Computed values

huanzalaite (MgWO4), (001) face, 9.9 Å thick layer
functional: DFT-LDA
conduction band minimum below the vacuum level: 4.36 eV

BaOsF6 (11-20) surface (space group R-3m, no. 166), 3.8 Å thick layer
functional: HISS
conduction band minimum below the vacuum level: 3.75 eV

Cs2KIrF6 (110) surface (space group Fm-3m, no. 225), 9.6 Å thick layer
functional: HSE06 hybrid DFT
conduction band minimum below the vacuum level: 1.60 eV

monoclinic GeO2 (001) surface, 4.4 Å thick layer
functional: DFT (PBEsol)
conduction band minimum below the vacuum level: 5.45 eV

NiGeO3 (0001) surface (space group R-3, no. 148), 4.5 Å thick layer
functional: vdW-DF-cx
conduction band minimum below the vacuum level: 4.50 eV

KAgF6 (space group R-3m), (11-20) surface, 7.7 Å film
functional: DFT-LDA
conduction band minimum below the vacuum level: 8.50 eV

Bi3InSb2Te9, atomically thin sheet
functional: r2SCAN meta-GGA
remark: doubtful
conduction band minimum below the vacuum level: 4.54 eV

Pb3Sn2Se4Te (11-20) surface (space group R3m, no. 160), 4.3 Å thick layer
functional: HSE06 hybrid DFT
conduction band minimum below the vacuum level: 3.23 eV

NiO2, F substituting for O in a sheet, 1 in 24
functional: r²SCAN+rVV10
remark: doubtful
conduction band minimum below the vacuum level: 7.26 eV

YTlGeBr6, (11-20)-oriented film, ca. 14 Å thick, in the ordered crystal's own setting, outermost Br sites occupied by Cl
functional: HSE06 hybrid DFT
conduction band minimum below the vacuum level: 2.68 eV

MgCd2Hg2S5 (100) surface (space group I-4m2, no. 119), 8.3 Å thick layer
functional: DFT-LDA
conduction band minimum below the vacuum level: 4.38 eV

plattnerite (PbO2), (001) face, 5.1 Å thick layer
functional: HSE06 hybrid DFT
conduction band minimum below the vacuum level: 6.00 eV